First-principles data

SevenNet-l3i5+D3(BJ) (machine-learned potential) run on Cd2Sn2As2BiSb in C2, +2.4% axial strain along [100] at fixed cross-section finished: lowest ω_opt(Γ) (< 0 if imaginary) = 31.52 cm^-1
PET-OMat-S (machine-learned potential) run on Pt-Rh-Cu compound PtRhCu2 in Cmmm finished: E_f = 0.02 eV/atom
PET-OMat-S (machine-learned potential) run on iron cobalt germanide Fe2CoGe in P4/mmm, (100) in-plane biaxial strain of +1%, no out-of-plane cell relaxation finished: energy relative to the unstrained structure = 2.431 meV/atom, average in-plane stress (tensile positive) = 3.189 GPa
r2SCAN+rVV10 run on ε-FeSi-type NiSi, -1.2% axial strain in the [111] direction finished: density of states N(E) averaged over approximately E_F ± 0.2 eV = 0.307 states/eV per atom
r²SCAN run on Mg5Hg3S5Se3 in P3m1 finished: hole conductivity effective mass (directional harmonic mean) = 0.353 m0
PBEsol run on beryllium zinc selenide BeZnSe2 in Pmn2_1 finished: calculated minimum direct energy gap = 2.317 eV
HSE06 run on SrPdH2 in R-3m finished: calculated minimum direct energy gap = 1.434 eV
PBEsol run on Nb7Ge in Pm-3 finished: density of states N(E) averaged over approximately E_F ± 0.2 eV = 0.877 states/eV per atom, Voigt–Reuss–Hill shear modulus = 71.23 GPa, modulus of elasticity (Hill average) = 189.3 GPa, C11 = 283.3 GPa, C12 = 134.6 GPa, C44 = 69.22 GPa
SCAN run on zirconium aluminum oxide Zr2AlO in P6_3/mmc finished: density of states N(E) averaged over approximately E_F ± 0.2 eV = 0.589 states/eV per atom
EV93 run on rubidium magnesium antimonide RbMg4Sb3 in P4/mmm, at 2 GPa finished: calculated minimum direct energy gap = 1.084 eV
LDA run on PoCl in C2/m, (001) in-plane biaxial strain of +2.25%, no out-of-plane cell relaxation (remark: doubtful: it relaxed to a cell whose proportions differ from the given one's by over 8%) finished: calculated minimum direct energy gap = 0.194 eV
LDA run on MgSc2Pd3 in P4/mmm finished: E_f = -0.86 eV/atom
WC run on Mg-Hf-Au compound MgHfAu2 in Fm-3m finished: density of states N(E) averaged over approximately E_F ± 0.2 eV = 0.495 states/eV per atom, average Fermi velocity = 6.626 10⁵ m/s
r2SCAN+rVV10+SOC run on MgPb2Sn2S5 in Imm2 finished: E_f = -0.74 eV/atom
r2SCAN+rVV10 run on tungsten titanium molybdenum selenide W2TiMoSe8 in Pmm2 finished: lowest ω_opt(Γ) (< 0 if imaginary) = 22.10 cm^-1
r2SCAN+rVV10 run on niobium vanadium nitride NbV5N3 in Cm (remark: doubtful: it includes the strain energy of another functional's geometry) finished: alloy formation enthalpy from the P-31m parent compounds Nb2N and V2N = 37.54 meV/atom